DFT results

1. gaseous Sn(OAc)⁻, rearranged, anion of: (acetato)tin: ωB97M-V//ωB97X-D3(BJ) ground-state spin multiplicity (2S + 1) 3
2. otherwise saturated H/Si(001)-(2×1) surface, reaction GeH3Cl(g) → GeH3* + Cl* (dissociative adsorption) at the two atoms of one dimer (bare Si and bare Si), simulation cell of area 2.36 nm²: r²SCAN+rVV10 (remark: its k-points omit Γ, so the gap may be too wide) highest occupied orbital energy E_HOMO of the unreacted slab (vacuum level at zero) -5.15 eV, energy of the slab's lowest unoccupied state relative to the vacuum level before reaction -3.98 eV
3. reaction Zn(SiH3)2(g) + e⁻ → Zn(SiH3)⁺(g) + SiH3(g) + 2e⁻: ωB97M-V//ωB97X-D3(BJ) (remark: not checked against measurements) 0 K thermochemical threshold energy 9.68 eV
4. monoclinic (P21/c) ZrO2 with Y on 12.5% of the cation sites and F on 6.25% of the anion sites, stress-free, one quasi-random Zr28Y4O60F4 cell: r²SCAN (remark: not checked against measurements) average high-frequency dielectric constant ε∞ 4.59
5. F occupying the oxygen site in amorphous 1:3:2 In-Ga-Zn oxide, O site, d(Ga–O) = 1.82, 1.88 Å and d(Zn–O) = 1.94 Å in the defect-free cell: HISS (remark: a learned potential made the glass; not checked against measurements; one site in one model; the ion has left its site, so it's more like an interstitial near a neutral vacancy) E_CBM - E(1+/1-) -0.06 eV
6. Si28B6P4O75 glass (a borophosphosilicate with Si, B and P in the atomic proportions 14:3:2), reaction P-O + H2O → P-OH + H-O of one molecule with one P-O bond, precursor complex for attack on P bonded to 4 O at one representative 1.56 Å bond, leaving O bonded to 1 P and 1 Si, 151° bond angle at that O: r²SCAN+rVV10 (remark: the glass is a bond-switching model; other bonds change too) distance between the attacked P and the leaving O 1.54 angstrom, distance of the molecule's oxygen atom from the attacked phosphorus atom 3.72 angstrom, separation of the migrating hydrogen from the molecule-derived oxygen 1.00 angstrom, distance between the leaving O and the transferred H 4.01 angstrom
7. perovskite BaTiO3 with 1 Ti replaced by Si in a supercell of 8 formula units, stress-free, space group Cm, pseudocubic axes a ≤ b ≤ c: r²SCAN+rVV10 (remark: not checked against measurements; functionals give different space groups) cell length a 3.940 angstrom, b-axis length 3.940 angstrom, c lattice parameter 4.107 angstrom, volume per formula unit 63.73 Å^3, mean angle subtended at a shared anion by adjacent octahedral cations 171.6 degrees, largest deviation of α, β or γ from 90° 0.1 degrees
8. ZrO2 (P42/nmc), tetragonal structure, in shear on (010) along [100], other stresses relaxed: r²SCAN Cauchy shear stress τ under 1.4% shear deformation 2.39 GPa, Cauchy shear stress τ under 3.5% shear deformation 5.95 GPa, Cauchy shear stress τ under 7% shear deformation 11.6 GPa
9. Si-Si oxidation in the Si(OH)3-SiH3 silicon cluster model by H2O2(aq), 1 mol L⁻¹ etchant, stepwise oxidation mechanism, no extra explicit waters: PBE0-D3(BJ)/SMD//B3LYP-D4 (remark: this method missed its lab check) G(reactant complex) − G(separated reactants) at 25 °C 18.5 kJ/mol, ΔG at 25 °C from the separated reactants to the first transition state (Si–O bond formation with hydrogen transfer) 121.3 kJ/mol, ΔG of the adduct intermediate with respect to the separate reactants at 25 °C 77.2 kJ/mol, relative Gibbs energy of TS2 at 25 °C (forming Si-O, breaking Si-Si and O-O, transferring H, separated reactants = 0) 89.9 kJ/mol, free energy of the product complex with respect to the isolated reactants at 25 °C -515.4 kJ/mol
10. zinc-blende CdS (F-43m), zinc interstitial (Zn_i): DD-RSH-CAM + a hydrogenic model with r²SCAN's band mass (remark: a lower state may be missing; this method missed its lab check) E(2+/1+) - E_VBM 2.57 eV, E_CBM - E(2+/1+) 0.11 eV, E(1+/0) - E_VBM 2.65 eV, E_CBM - E(1+/0) 0.03 eV
11. quartz (SiO2) (P3221), interstitial silicon (Si_i), charge +2, atom: Si with 4 O at 1.58 to 1.78 Å, part of the defect: r²SCAN ΔSCF (remark: such values missed their lab check; the frozen core may make Si's shifts 10 to 20% too large) EB(Si 2p) − EB(Si 2p, perfect crystal) 2.31 eV, Si 2p BE shift due to initial-state effects, relative to the perfect lattice 2.44 eV, final-state contribution to the Si 2p core-level shift relative to the perfect crystal -0.13 eV
12. amorphous Ta2O5 with 4.7 OH per nm², reaction O-H* + Hf(NMe2)4 → O-Hf(NMe2)3* + HNMe2 (Hf(NMe2)4 = tetrakis(dimethylamido)hafnium) at a full inhibitor layer of trimethoxy(propyl)silane (bound by Si(nPr)(OMe)3 + H* → SiC5H13O2* + CH4O; 1.6 per nm²), less one molecule per cell,, 1.27 nm² cell: r²SCAN+rVV10 (remark: an unconfirmed saddle; one patch of a glass that a learned potential made; the slab has a lower form) r‡(H–N) for the reacting atoms 1.83 angstrom, r‡(Hf–O) for the reacting atoms 2.32 angstrom, r‡(O–H) for the reacting atoms 1.00 angstrom, r‡(Hf–N) for the reacting atoms 2.10 angstrom
13. single Ag adatom on 1L-WSe2: transition-state theory on r²SCAN+rVV10 (remark: this method missed its lab check on barriers; only a scale, as the barrier is under 3 kT) single-path hopping rate in the most favorable direction at 25 °C 7.5e+10 s⁻¹, single-path hopping rate in the most favorable direction at 100 °C 1.2e+11 s⁻¹, single-path hopping rate in the most favorable direction at 250 °C 2.2e+11 s⁻¹, single-path hopping rate in the most favorable direction at 400 °C 3e+11 s⁻¹
14. the gas-phase dissociation Cu(hfac)(vtms)⁺ → Cu(hfac) + SiMe3(vinyl)⁺, hfac: hexafluoroacetylacetonato, vtms: vinyltrimethylsilane: ωB97M-V//ωB97X-D3(BJ) (remark: not checked against measurements; the double hybrid and the other functionals disagree) energy of dissociation at 0 K 2.59 eV
15. a-Zr2Al2O7, reaction Zr-O + H2O → Zr-OH + H-O of one molecule with one Zr-O bond, representative scissile bond of 2.06 Å, attacked Zr center 8-fold coordinated by O, departing O 3-fold by Zr, angled 111° and 121° from that bond: transition-state theory on r²SCAN+rVV10 (remark: not checked against measurements; a learned potential made the glass; other bonds change too; the highest of 2 saddles; includes the molecule's move from another atom, where it may react more easily; rough, as the saddle's unstable mode wasn't resolved; the attacked bond doesn't fully break; a higher saddle may lie on the way; no tunnelling or back reaction) common logarithm of the preexponential factor A in s⁻¹ (T = 25 °C, zero-point contribution included) 13.3, common logarithm of the preexponential factor A in s⁻¹ (T = 400 °C, zero-point contribution included) 13.5, common logarithm of the preexponential factor A in s⁻¹ (T = 900 °C, zero-point contribution included) 13.7
16. Si vacancy near the interface of SiO2 on Si(001) under 1.5% biaxial tension, distance to interface 1: 2.1 Å, within Si, site coordination: 4 Si, Fermi level: Si VBM, reference phase: Si: r²SCAN (remark: one site in one model; the defect moves or rebonds away from this site; includes a wider rearrangement of the stack; not checked against measurements) formation energy for a defect charge of +2 2.33 eV, formation energy for a defect charge of +1 2.24 eV, formation energy for a defect charge of 0 2.08 eV
17. wurtzite AlN, substitutional magnesium on the aluminum site (MgAl), charge 0, spin 1/2, about C3v symmetry, nucleus: Al with 4 N at 1.89 to 1.90 Å, 2.87 Å from the atom with the most spin: PBEsol on HSE06 geometries ²⁷Al nuclear quadrupole coupling constant (NQCC) 1.53 MHz, integrated spin magnetization in the atom's Voronoi volume -0.002 electrons
18. amorphous In-Ga-Zn oxide (In:Ga:Zn = 2:3:1), O atom (bonded to 1 In and 2 Ga; 2.95 Å from the defect) at an O vacancy holding one H (charge -1; as H on metal; the missing O was bonded to 1 In, 2 Ga and 1 Zn; nearest metals Zn at 1.5 Å, Ga at 1.8 Å, Ga at 2.1 Å, Zn at 2.6 Å and In at 3.6 Å): r²SCAN (remark: such values missed their lab check; a learned potential made the glass; metals trap two of the electrons, and in HSE06 such forms are almost never as stable as charge +1) ¹⁷O C_Q 3.10 MHz, quadrupolar asymmetry parameter ηQ 0.61
19. elementary step CH3CHCH3* → CH3CCH3* + H* at the Co/Si-terminated (100) surface of CoSi: harmonic transition-state theory on RPBE//rev-vdW-DF2 decadic logarithm of the forward rate coefficient in s⁻¹ at 200 °C 8.0, decadic logarithm of the forward rate coefficient in s⁻¹ at 300 °C 8.8, decadic logarithm of the forward rate coefficient in s⁻¹ at 400 °C 9.5, log10 kb (s⁻¹ per site, unit coverages) at 300 °C 12.4
20. rutile TiO2, (100) film at -1% biaxial strain, space group Pnnm, the ideal rutile cell's axes: PBEsol on r²SCAN+rVV10 geometries (remark: not checked against measurements) site-averaged aa component of the Ti Born effective charge tensor 6.34 e, average Born dynamical charge of Ti along b 6.13 e, avg. Ti Born effective charge (BEC, cc component) 7.65 e, site-averaged aa component of the O Born effective charge tensor -3.17 e, average Born dynamical charge of O along b -3.06 e, avg. O Born effective charge (BEC, cc component) -3.83 e
21. the gas-phase dissociative ionization e⁻ + Bi(OMe) → Bi⁺ + OCH3 + 2 e⁻: CCSD(T)//ωB97X-D3(BJ) (remark: not checked against measurements; an atom's spin-orbit lowering may be too small) 0 K thermochemical threshold energy 9.45 eV
22. gaseous NCl, name: nitrogen monochloride: B2GP-PLYP-D3(BJ)//ωB97X-D3(BJ) (remark: not checked against measurements) adiabatic ionization energy (AIE) 10.85 eV, VEA 0.44 eV
23. amorphous hydrogenated silicon carbonitride (a-SiCN:H) containing 39 at.% hydrogen (Si36N22C28H54 model), reaction Si-N + H2S → Si-SH + H-N of one molecule with one Si-N bond, lowest located in a site search for this bond type: PBE0-D3(BJ) on r²SCAN+rVV10 geometries (remark: barely checked against measurements; the glass is a bond-switching model; probably about 0.2 eV too low, to judge by coupled cluster on molecules; not counting bonds whose product is barely a minimum; the attacked bond doesn't fully break; a higher saddle may lie on the way) energy of the transition state with respect to the separated reactants (free molecule and glass) 0.06 eV
24. AlMe3 adsorbed on amorphous Si2N2O with 1.7 NH2, 3.4 OH and 3.4 NH per nm², molecular adsorption, coverage 0.85 nm⁻²: HSE06-D3//r²SCAN+rVV10 (remark: not checked against measurements; one small patch, and a learned potential made the glass; the surface is metastable, as it has a lower form) energy of adsorption from one-half of an isolated hexamethyldialuminum molecule -0.94 eV
25. a-InGaO (In:Ga = 1:5), In atom (bonded to 6 O; 2.48 Å from the defect) at interstitial H (charge +1; as a hydroxyl; nearest metals Ga at 2.4 Å, Ga at 2.5 Å, In at 2.5 Å, Ga at 2.8 Å and Ga at 2.9 Å): HSE06 on r²SCAN geometries (remark: such values missed their lab check, which had only other elements; a learned potential made the glass) ¹¹⁵In C_Q -166 MHz
26. clean α-Al2O3(0001) surface, etch step *OH + *OH → *O + H2O(g) (H2O forming from OH and a neighbouring OH; once the site has reacted with 2 HBr), in-plane cell area of 1.37 nm²: r²SCAN+rVV10 change in outward dipole moment per cell from the initial surface to the transition state -0.18 e Å, highest occupied energy level of the slab relative to vacuum after the reaction step and removal of any gaseous product -6.81 eV, vacuum-aligned lowest unoccupied level of the product slab, free of gaseous products -2.73 eV, Δμ⊥ per cell (outward positive, post-step minus pre-step surface, any gas product gone) -0.20 e Å
27. W(110) (clean surface), butylsilane adsorbed, supercell area of 1.13 nm²: transition-state theory on r²SCAN+rVV10 molecular desorption activation energy from the local Arrhenius slope at 250 °C 3.59 eV, log10(A_des / s⁻¹) for molecular desorption at 250 °C 18.7, log10 of the rate constant for non-dissociative desorption in s⁻¹ at 150 °C -24.1, log10 of the rate constant for non-dissociative desorption in s⁻¹ at 250 °C -15.9, log10 of the rate constant for non-dissociative desorption in s⁻¹ at 350 °C -10.4, log10 of the rate constant for non-dissociative desorption in s⁻¹ at 450 °C -6.4
28. HfZrO4 (Pc), interstitial N, polar orthorhombic phase, Hf and Zr in alternate (001) planes, charge -1, on the O site with 2 Zr at 2.04 to 2.16 Å and 1 Hf at 2.13 Å: r²SCAN (remark: such values missed their lab check) O 1s BE shift vs. defect-free bulk in the initial-state approximation (single atom 3.0 Å from the defect centre, higher-valued of 2 environments at this distance) -0.24 eV, initial-state O 1s BE shift vs. pristine bulk (one atom at 3.2 Å from the defect center, lower-valued of 2 distinct environments there) -0.24 eV, average initial-state O 1s core-level shift (CLS, binding-energy scale) from pristine bulk for 2 atoms in the shell 3.2 Å from the defect center, higher in value of the shell's 2 environments -0.11 eV, initial-state shift in O 1s core-electron binding energy (ΔCEBE) from its perfect-crystal value, for a single atom 4.2 Å from the defect center -0.24 eV
29. gaseous [AlF3]2, name: aluminium trifluoride dimer: ωB97M-V//ωB97X-D3(BJ) (remark: not checked against measurements) VEA 0.01 eV, adiabatic electron affinity including structural rearrangement of the anion 1.08 eV, vertical detachment energy (VDE) of the structurally rearranged anion 3.89 eV
30. O vacancy with added 2 H near the interface of SiO2 on the polar faces of 4H-SiC, 0.9 Å into a-SiO2 from interface 1, SiO2/4H-SiC(0001) (Si face): HISS (remark: one site in one model; one charge is only metastable; the same calculation in HSE06 missed its lab check) E(+1/0) − EV in terms of the 4H-SiC valence band edge -0.07 eV
31. Mo-substituted Mo3Si(110) (Si-terminated, one Si → Mo, site depth 3.2 Å): rev-vdW-DF2 (remark: this method missed its lab check on pure metals) substitution energy of Mo for Si relative to bulk Mo and bulk Si 2.09 eV
32. single gas-phase pair of neutral Si and Sr atoms, spin-polarized (unrestricted), lowest state found: scalar-relativistic r²SCAN (remark: spin-contaminated, so the true ground state's may differ) twice the total spin projection (2S_z) at 2.4 Å 2, twice the total spin projection (2S_z) at 2.6 Å 2